First-principles data

Calculations on a (11-20)-oriented rhombohedral Ba<sub>2</sub>Pd<sub>6</sub>GeAs surface (R-3m) (6.7 Å film) with r2SCAN yield a mean nearest-neighbour (NN) spacing of 2.604 Å, a film thickness (nucleus to nucleus) of 5.613 Å and a minimum nearest-neighbour distance of 2.453 Å. With r2SCAN, we obtain for a (1 1 0)-oriented tetragonal TaFe<sub>4</sub>Al<sub>3</sub> surface (P4/mmm) (8.3 Å film) a mean nearest-neighbour (NN) spacing of 2.546 Å, a film thickness (nucleus to nucleus) of 7.513 Å and a minimum nearest-neighbour distance of 2.519 Å. With HSE06, we obtain for a (1 1 0)-oriented tetragonal Zn<sub>2</sub>PAt surface (I-42d) (4.2 Å film) a mean nearest-neighbour (NN) spacing of 2.381 Å, a film thickness (nucleus to nucleus) of 2.653 Å and a minimum nearest-neighbour distance of 2.254 Å. Calculations on a (1 0 0)-oriented tetragonal CaScTiPt<sub>2</sub> surface (I-4m2) (6.6 Å film) with r2SCAN yield a mean nearest-neighbour (NN) spacing of 2.656 Å, a film thickness (nucleus to nucleus) of 4.514 Å and a minimum nearest-neighbour distance of 2.457 Å. With r2SCAN, we obtain for a (3 1 1)-oriented cubic PtIn<sub>2</sub> surface (Fm-3m) (7.7 Å film) a mean nearest-neighbour (NN) spacing of 2.686 Å, a film thickness (nucleus to nucleus) of 6.687 Å and a minimum nearest-neighbour distance of 2.648 Å. Calculations on the (010) surface of Ga2Al2PSb3 (Cm) (6.3 Å film) with HSE06 yield a mean nearest-neighbour (NN) spacing of 2.506 Å, a film thickness (nucleus to nucleus) of 4.910 Å and a minimum nearest-neighbour distance of 2.333 Å. With r2SCAN, we obtain for a (1 0 1)-oriented tetragonal Co<sub>2</sub>NiAl<sub>3</sub> surface (P4/mmm) (10.7 Å film) a mean nearest-neighbour (NN) spacing of 2.407 Å, a film thickness (nucleus to nucleus) of 9.737 Å and a minimum nearest-neighbour distance of 2.322 Å. With r2SCAN, we obtain for the (11-20) surface of TaCu2 (P6/mmm) (6.3 Å film) a mean nearest-neighbour (NN) spacing of 2.506 Å, a film thickness (nucleus to nucleus) of 4.317 Å and a minimum nearest-neighbour distance of 2.457 Å. With PBEsol, we obtain for a (1 0 0)-oriented tetragonal Y<sub>8</sub>Al surface (I4/mmm) (10.4 Å film) a mean nearest-neighbour (NN) spacing of 3.336 Å, a film thickness (nucleus to nucleus) of 8.693 Å and a minimum nearest-neighbour distance of 3.241 Å. With r2SCAN, we obtain for a (1 0 0)-oriented monoclinic PdIn surface (C2/m) (6.6 Å film) a mean nearest-neighbour (NN) spacing of 2.709 Å, a film thickness (nucleus to nucleus) of 6.184 Å and a minimum nearest-neighbour distance of 2.656 Å. With r2SCAN, we obtain for the (100) surface of CoCu8 (I4/mmm) (11.3 Å film) a mean nearest-neighbour (NN) spacing of 2.479 Å, a film thickness (nucleus to nucleus) of 9.924 Å and a minimum nearest-neighbour distance of 2.454 Å. Calculations on a (1 0 0)-oriented tetragonal Hf<sub>2</sub>Ti<sub>2</sub>BiSb surface (I4mm) (5.9 Å film) with r2SCAN yield a mean nearest-neighbour (NN) spacing of 2.838 Å, a film thickness (nucleus to nucleus) of 4.520 Å and a minimum nearest-neighbour distance of 2.634 Å. With HSE06, we obtain for the (010) surface of IrSiTe (P21/c) (12.5 Å film) a mean nearest-neighbour (NN) spacing of 2.414 Å, a film thickness (nucleus to nucleus) of 11.09 Å and a minimum nearest-neighbour distance of 2.257 Å. Calculations on a (1 1 1)-oriented cubic Co<sub>3</sub>Pd surface (Pm-3m) (8.3 Å film) with r2SCAN yield a mean nearest-neighbour (NN) spacing of 2.461 Å, a film thickness (nucleus to nucleus) of 6.676 Å and a minimum nearest-neighbour distance of 2.423 Å. Calculations on a (1 1 0)-oriented orthorhombic Sc<sub>3</sub>CuO surface (Cmcm) (6.3 Å film) with r2SCAN yield a mean nearest-neighbour (NN) spacing of 2.257 Å, a film thickness (nucleus to nucleus) of 5.191 Å and a minimum nearest-neighbour distance of 2.137 Å. With r2SCAN, we obtain for a (1 0 0)-oriented orthorhombic MgRuGa surface (Amm2) (14.7 Å film) a mean nearest-neighbour (NN) spacing of 2.594 Å, a film thickness (nucleus to nucleus) of 12.91 Å and a minimum nearest-neighbour distance of 2.502 Å. With r2SCAN, we obtain for a (11-20)-oriented hexagonal CaLaPd<sub>4</sub>Ga<sub>2</sub> surface (P-6m2) (8.7 Å film) a mean nearest-neighbour (NN) spacing of 2.649 Å, a film thickness (nucleus to nucleus) of 6.850 Å and a minimum nearest-neighbour distance of 2.537 Å. With r2SCAN, we obtain for the (100) surface of Sc2Si3 (Fdd2) (9.0 Å film) a mean nearest-neighbour (NN) spacing of 2.554 Å, a film thickness (nucleus to nucleus) of 8.073 Å and a minimum nearest-neighbour distance of 2.387 Å. With HSE06, we obtain for a (1 0 0)-oriented tetragonal Sr<sub>2</sub>CuCrO<sub>3</sub>S surface (P4/nmm) (9.7 Å film) a mean nearest-neighbour (NN) spacing of 2.144 Å, a film thickness (nucleus to nucleus) of 8.113 Å and a minimum nearest-neighbour distance of 1.813 Å. Calculations on a (1 1 0)-oriented tetragonal NbPdGa surface (I4mm) (10.2 Å film) with r2SCAN yield a mean nearest-neighbour (NN) spacing of 2.615 Å, a film thickness (nucleus to nucleus) of 8.681 Å and a minimum nearest-neighbour distance of 2.477 Å. With PBEsol, we obtain for a (11-20) surface slab of BaAg<sub>2</sub>Al (about 11 Å thick (on the ordered crystal's own axes), with Cu for the outermost Ag) a mean nearest-neighbour (NN) spacing of 2.747 Å, a thickness between the outermost atoms of 9.252 Å and a nearest-neighbour separation between a substitutional atom and the host film of 2.429 Å. Calculations on the (101) surface of VCo3Ga2 (P4/mmm) (10.4 Å film) with r2SCAN yield a mean nearest-neighbour (NN) spacing of 2.386 Å, a film thickness (nucleus to nucleus) of 9.577 Å and a minimum nearest-neighbour distance of 2.253 Å. Calculations on the (100) surface of BiSO (I4/mmm) (3.9 Å film) with r2SCAN yield a mean nearest-neighbour (NN) spacing of 2.078 Å, a film thickness (nucleus to nucleus) of 2.166 Å and a minimum nearest-neighbour distance of 2.072 Å. Calculations on a (1 0 1)-oriented tetragonal Y<sub>5</sub>PtAu<sub>4</sub> surface (P4/mmm) (10.4 Å film) with r2SCAN yield a mean nearest-neighbour (NN) spacing of 2.929 Å, a film thickness (nucleus to nucleus) of 9.668 Å and a minimum nearest-neighbour distance of 2.761 Å. With r2SCAN+D3(BJ), we obtain for a two-dimensional (2D) nanosheet of trigonal GeSeTe (P3m1) (2 layers) a mean nearest-neighbour (NN) spacing of 2.650 Å, a thickness between the outermost atoms of 9.864 Å and a mean interlayer d-spacing of 6.597 Å. With r2SCAN, we obtain for a (1 1 0)-oriented tetragonal Ti<sub>4</sub>AuIn<sub>3</sub> surface (P4/mmm) (4.2 Å film) a mean nearest-neighbour (NN) spacing of 2.825 Å, a film thickness (nucleus to nucleus) of 2.394 Å and a minimum nearest-neighbour distance of 2.684 Å. With r2SCAN, we obtain for the (10-10) surface of Hf4In2BN (P-3m1) (14.4 Å film) a mean nearest-neighbour (NN) spacing of 2.454 Å, a film thickness (nucleus to nucleus) of 13.34 Å and a minimum nearest-neighbour distance of 2.158 Å. With r2SCAN, we obtain for a (1 1 0)-oriented tetragonal Rh<sub>2</sub>ZnGe surface (P4/mmm) (6.4 Å film) a mean nearest-neighbour (NN) spacing of 2.526 Å, a film thickness (nucleus to nucleus) of 4.531 Å and a minimum nearest-neighbour distance of 2.453 Å. Calculations on a (10-10) surface slab of Sr<sub>6</sub>Pt<sub>2</sub>Pd (about 13 Å thick (on the ordered crystal's own axes), with Au for the outermost Pt) with PBEsol yield a mean nearest-neighbour (NN) spacing of 2.959 Å, a thickness between the outermost atoms of 10.88 Å and a nearest-neighbour separation between a substitutional atom and the host film of 3.053 Å. With PBEsol, we obtain for a (11-20)-oriented hexagonal Ni<sub>5</sub>Cu surface (P-6m2) (3.7 Å film) a mean nearest-neighbour (NN) spacing of 2.325 Å, a film thickness (nucleus to nucleus) of 2.430 Å and a minimum nearest-neighbour distance of 2.256 Å. Calculations on a (0 1 0)-oriented monoclinic NiWO<sub>4</sub> surface (P2<sub>1</sub>/c) (9.3 Å film) with r2SCAN yield a mean nearest-neighbour (NN) spacing of 1.854 Å, a film thickness (nucleus to nucleus) of 9.188 Å and a minimum nearest-neighbour distance of 1.772 Å. Calculations on a (1 0 0)-oriented tetragonal ordered Hg<sub>0.2</sub>Zn<sub>0.8</sub>Te surface (I-4m2) (6.5 Å film) with HSE06 yield a mean nearest-neighbour (NN) spacing of 2.641 Å, a film thickness (nucleus to nucleus) of 4.949 Å and a minimum nearest-neighbour distance of 2.607 Å.